{"formula": "amorphous HfO2 with 6.7 F per nm²", "case": "surface Hf atom (bonded to 5 O and F, and to Cl of the adsorbate; 3.4 Å below the adsorbate-free surface's top heavy atom) beside reacted Si2Cl6 (split into Cl5FSi2 (with F from the slab, on Hf) and Cl (on Hf)), coverage 0.84 per nm²", "xc": "HSE06 ΔSCF on r2SCAN+rVV10 geometries", "remark": "its lab check passed, but had no case like this; one small patch, and a learned potential made the glass; the surface is metastable, as it has a lower form; its calibration, in a metal, may not carry over; other products may be lower; less sure for a transition metal in a compound", "core-level Hf 4f7/2 binding energy (from the vacuum level of the adsorbate-free surface, calibrated to one measured line) [eV]": 22.60}